Compound; Symmetry; Case; Theory; Remark; Result
alpha-quartz SiO2; P3221; Cr on Si's site, in its lowest form at each charge; HSE; not checked against measurements; "charge-state +1 relaxation volume, Fermi level pinned to the valence band edge -0.4 Å³; defect relaxation volume in charge state +1 at EF = E_CBM 16.4 Å³"
gas-phase dissociative ionization e⁻ + IrCp(CO)(NH3) → Ir(CO)(NH3) + Cp⁺ + 2 e⁻; -; -; ωB97M-V//ωB97X-D3(BJ); not checked against measurements; thermochemical threshold Eth(0 K) 11.25 eV
the reaction CCHCHC(CH)CHC* → CCHCHC(C)CHC* + H* on Rh(111); -; -; rev-vdW-DF2; this method missed its lab check; transition-state energy relative to the adsorbed reactant 0.42 eV
amorphous oxide of Ga and Zn in the atomic ratio 1:5; -; "Zn atom (neighbours O at 1.93, 1.93 and 2.01 Å; H at 1.78 Å; nearest metal Zn at 2.71 Å; 1.78 Å from the defect) at an O vacancy holding one H (charge +1; as H on metal; the missing O was bonded to 4 Zn; nearest metals Zn at 1.8 Å, Zn at 1.9 Å, Zn at 1.9 Å, Zn at 2.7 Å and Ga at 3.8 Å)"; HSE06 on r²SCAN geometries; "such values missed their lab check; a learned potential made the glass"; "C_Q(⁶⁷Zn) -15.4 MHz; η (EFG) 0.38"
a single Ti adatom on one layer of pseudomorphic Ti on Ta(110); -; -; r²SCAN+rVV10; "this method missed its lab check on metal adatoms; functionals disagree on its spin; the added element's arrangement is assumed"; adatom adsorption energy E_ads (gas-phase atom as zero, negative if bound) -3.697 eV
pristine (100) surface of TiN; -; "reaction MoCl5 → MoCl4* + Cl* at a full inhibitor layer of 1-hexyne (bound by BuCCH → C6H9* + ½ H2; 5.6 per nm²), 1.78 nm² cell"; rev-vdW-DF2//r²SCAN+rVV10; "not checked against measurements; the inhibitors move aside, over an unknown barrier"; reaction energy from the separated reactants to the adsorbed products -2.51 eV
low-density amorphous InGaZnO4 (5.24 g/cm³); -; "In atom (neighbours O at 2.12, 2.13, 2.14, 2.17 and 2.20 Å; nearest metal In at 3.23 Å; 3.73 Å from the defect) at an O vacancy (charge +1; the missing O was bonded to 2 Ga and 1 Zn; nearest metals Ga at 1.8 Å, Zn at 2.1 Å, Ga at 2.5 Å, In at 3.4 Å and In at 3.7 Å)"; LAK on r²SCAN geometries; "not checked against measurements; a learned potential made the glass; the isotropic part lacks core polarization; this form is never the stable one in HSE06"; "¹¹⁵In isotropic hyperfine coupling constant 32.1 MHz; smallest-magnitude eigenvalue of the In-115 hyperfine matrix 30.3 MHz; ¹¹⁵In hyperfine coupling tensor principal component (intermediate in magnitude) 31.4 MHz; ¹¹⁵In hyperfine coupling tensor principal component (largest in magnitude) 34.5 MHz"
Ga2O3; C2/m; β-gallia-type structure, axes b < c < a, β = 104°, in uniaxial strain normal to (001), lateral lattice held; r²SCAN; past the first instability in r2SCAN; "volumetric strain at a tensile strain of 10.5% 10.5 %; volumetric strain at a tensile strain of 11.2% 11.3 %; volumetric strain at a tensile strain of 11.6% 11.6 %; volumetric strain at a tensile strain of 12% 12.0 %"
substrate-free Hf0.5Zr0.5O2 film with a thickness of 6 cation layers, cut parallel to the (010) plane of the polar Pca21 crystal; -; polar axis c, Hf and Zr in alternate planes, with 2 × (O replaced by 2 F) on each face per 27 Å² cell; LDA on r²SCAN+rVV10 geometries; not checked against measurements; E_rel of the parent crystal (reference: bulk monoclinic P21/c) 43.3 meV per cation
MoH* dissociation to Mo* and H* on the Mo(110) surface; -; -; rev-vdW-DF2; this method missed its lab check; transition-state energy relative to the adsorbed reactant 0.13 eV
the gas-phase oxidative addition CoCp(CO) + H2O → CoHCp(OH)(CO); -; -; ωB97M-V//ωB97X-D3(BJ); this method missed its lab check on activation energies; ΔH‡(298 K) relative to separated reactants on the singlet surface 109.6 kJ/mol
gas-phase reaction Se(OiPr)2 → SeH(OiPr) + Me2CO; -; -; transition-state theory on ωB97M(2)//PBE0-D3(BJ); not checked against measurements; "log10 k∞ (s⁻¹) at 200 °C -12.2; log10 k∞ (s⁻¹) at 300 °C -7.7; log10 k∞ (s⁻¹) at 400 °C -4.5"
amorphous 1:2:1 indium-gallium-zinc oxide; -; "O atom (bonded to 1 In, 1 Ga and 1 Zn; 2.99 Å from the defect) at interstitial H (charge +1; as a hydroxyl; nearest metals Ga at 2.4 Å, Ga at 2.4 Å, Ga at 2.7 Å, Ga at 2.8 Å and Ga at 3.2 Å)"; HSE06 on r²SCAN geometries; "such values missed their lab check; a learned potential made the glass; includes a lasting rearrangement of the glass"; C_Q(¹⁷O) 5.88 MHz
gas-phase reaction between MoO2Br2 and N2H4 yielding the addition product MoO(NH2NH)(OH)Br2; -; -; ωB97M-V//ωB97X-D3(BJ); -; "Eckart tunneling coefficient of the highest-lying transition state at 100 °C 6.3; Eckart tunneling coefficient of the highest-lying transition state at 200 °C 2.8; Eckart tunneling coefficient of the highest-lying transition state at 300 °C 2; Eckart tunneling coefficient of the highest-lying transition state at 400 °C 1.6"
gas-phase dissociative ionization e⁻ + EtCp → C5H4⁺ (SMILES [C]1C=CC=C1) + C2H5 + 2 e⁻; -; parent molecule: ethylcyclopentadienyl radical; ωB97M-V//ωB97X-D3(BJ); not checked against measurements; thermochemical threshold Eth(0 K) 13.01 eV
polar orthorhombic (Pca21) HfO2; -; (111) film at -1% biaxial strain, uniform polarization reversal through the tetragonal structure; r²SCAN; "the same calculation in r2SCAN+rVV10 missed its lab check; real films switch at far lower fields"; "intrinsic coercive field from max. dE/dP along the path, forward switching 17.9 MV/cm; intrinsic coercive field from max. dE/dP along the path, backward switching 18.4 MV/cm"
pristine Cu(111); -; "reaction Hf(NMe2)4 → C8H23HfN4* + H* (by C-H scission; Hf(NMe2)4 = tetrakis(dimethylamido)hafnium) at a full inhibitor layer of HCOOH (bound by HCOOH → CHO2* + ½ H2; 6.7 per nm²), 1.48 nm² cell, gas at 10 Pa"; transition-state theory on r²SCAN+rVV10; "not checked against measurements; an unconfirmed saddle; assumes that the H is carried off; the inhibitors move aside, over an unknown barrier; with estimated vibrations"; "log10(net TOF / s⁻¹) at 150 °C, without competing reactions -0.6; log10(net TOF / s⁻¹) at 250 °C, without competing reactions -1.5; log10(net TOF / s⁻¹) at 350 °C, without competing reactions -2.1"
isolated neutral W–Re atom pair; -; lowest electronic state found, head-on collision, by centre-of-mass energy; scalar-relativistic PBE0; "not checked against measurements; lacks spin-orbit coupling, which matters here"; "r_min at 1 eV 1.716 Å; r_min at 3 eV 1.666 Å; r_min at 10 eV 1.554 Å; r_min at 30 eV 1.400 Å; r_min at 100 eV 1.189 Å"
Ru(0001) slab with adsorbed atomic Zn; -; -; detailed balance with unit sticking on optB88-vdW//rev-vdW-DF2; the same calculation in rev-vdW-DF2 missed its lab check on binding energies; "desorption rate constant at 200 °C, log10(k/s⁻¹) -2.7; desorption rate constant at 300 °C, log10(k/s⁻¹) 0.2; desorption rate constant at 400 °C, log10(k/s⁻¹) 2.2"
Al; Fm-3m; under a constant hydrostatic pressure of 8 GPa, in tension along [111], other stresses relaxed, stress and strain counted from the hydrostatic state; r²SCAN; -; "enthalpy change ΔH at a tensile strain of 15% 130.5 meV atom⁻¹; enthalpy change ΔH at a tensile strain of 17.5% 168.3 meV atom⁻¹"
single Pb atom on unsupported 1H-phase WS2 monolayer with one W atom removed; -; where it lands; r²SCAN+rVV10; -; "net atomic charge of Pb from Bader analysis 1.03 e; atomic moment of lead by Hirshfeld analysis 0.02 Bohr magnetons; N↑ − N↓ 2 Bohr magnetons; r_min(Pb–S) 2.59 Å"
single F adsorbate per surface cell on the (110) surface of CsCl-type RhAl; -; 100 Å² surface cell; r²SCAN; -; mean interatomic distance of bonded Al–F pairs linking added atoms and substrate 1.71 Å
hydroxylated monoclinic ZrO2(001), with 7.5 bridging OH per nm²; -; reaction O-H* + ZrCp(NMe2)3 → O-Zr(C5H5)(NMe2)2* + HNMe2 (first ligand exchange), 1.07 nm² cell; r²SCAN+rVV10; -; "zero-point correction to Ea from the adsorbed state -0.08 eV; change in the transition-state energy on including ZPE, versus separated reactants -0.04 eV; zero-point correction to E_ads before reaction 0.05 eV; zero-point energy correction to the reaction energy from the separated reactants to the separated products 0.02 eV"
polar orthorhombic (Pca21) ZrO2 with Ba on 3.12% of the cation sites and compensating vacancies on 1.56% of the O sites; -; (111) film at +2% biaxial strain, one quasi-random Zr31BaO63 cell; r²SCAN+rVV10; -; "effective coordination of Ba atoms 7.0; mean bond length around Ba 2.614 Å; effective coordination of Zr atoms 6.5; mean bond length around Zr 2.150 Å; effective coordination of O atoms 3.3; mean bond length around O 2.151 Å"
NiSi; Pnma; cleavage along the (001) plane, MnP-type structure, axes b < a < c, cut between atomic planes 0.93 Å apart, with Si outermost on both sides; r²SCAN; -; "tensile stress across the cleavage plane when rigidly opened by 0.15 Å 17.1 GPa; tensile stress across the cleavage plane when rigidly opened by 0.3 Å 26.4 GPa; tensile stress across the cleavage plane when rigidly opened by 0.45 Å 29.9 GPa; tensile stress across the cleavage plane when rigidly opened by 0.6 Å 30.7 GPa; tensile stress across the cleavage plane when rigidly opened by 0.8 Å 27.9 GPa; tensile stress across the cleavage plane when rigidly opened by 1.05 Å 23.4 GPa"
gaseous Rh(dmae); -; name: (2-dimethylaminoethoxo)rhodium; ωB97X-D3(BJ); a ground state's spin is unsure; "Hirshfeld atomic charge of Rh 0.15 e; Hirshfeld charge on the 2-dimethylaminoethoxo ligand -0.15 e"
nitrogen-doped phosphorene, nitrogen on the phosphorus site, free-standing monolayer; -; -; dielectric-dependent range-separated hybrid r²SCAN; -; "most stable charge state for EF at midgap 0.00 e; single stable charge state 0.00 e"
β-phase Si3N4(0001) covered by 6.0 OH and 6.0 NH per nm²; -; "reaction O-[C3H9Si]* + Hf(NMe2)4 → O-Hf(NMe2)3* + [C3H9Si]NMe2 (Hf(NMe2)4 = tetrakis(dimethylamido)hafnium) at a full inhibitor layer of (dimethylamino)trimethylsilane (bound by SiMe3(NMe2) + H* → SiC3H9* + C2H7N; 2.0 per nm²), less one molecule per cell,, 1.50 nm² cell, gas at 10 Pa"; transition-state theory on r²SCAN+rVV10; "not checked against measurements; an unconfirmed saddle; the separated products may be too high; the slab has a lower form; with estimated vibrations"; "log10(net TOF / s⁻¹) at 150 °C, without competing reactions -18.0; log10(net TOF / s⁻¹) at 250 °C, without competing reactions -14.9; log10(net TOF / s⁻¹) at 350 °C, without competing reactions -13.0"
gas-phase reaction Sc(tBu)Cl2 → ScCl2 + tBu; -; -; a collision-limit estimate on ωB97M(2)//PBE0-D3(BJ); not checked against measurements; "maximum possible log10 k∞ at 200 °C, k∞ in s⁻¹ -8.9; maximum possible log10 k∞ at 300 °C, k∞ in s⁻¹ -4.0; maximum possible log10 k∞ at 400 °C, k∞ in s⁻¹ -0.6"
2×1-reconstructed Si(001), otherwise H-terminated; -; reaction SiH3CH3(g) → SiH3* + CH3* (dissociative adsorption) at the two atoms of one dimer (bare Si and bare Si), 2.36 nm² cell; r²SCAN+rVV10; this method missed its lab check on barriers; "activation barrier from the adsorbed state 1.27 eV; transition state energy with respect to the isolated reactants 0.79 eV; reverse reaction barrier 3.16 eV; overall reaction barrier, maximum energy rise from any state to a subsequent state 1.27 eV"
gaseous Cu(acac)(SMe2)⁺; -; cation of: (acetylacetonato)(dimethyl sulfide)copper; ωB97M-V//ωB97X-D3(BJ); -; ground-state multiplicity 2
MoO2Cl2 adsorbed on 4H-SiC(0001), with one OH on each top Si atom; -; coverage 1.02 per nm², intact; rev-vdW-DF2//r²SCAN+rVV10; "not checked against measurements; an idealized termination"; adsorption energy, negative when adsorption is favourable -0.34 eV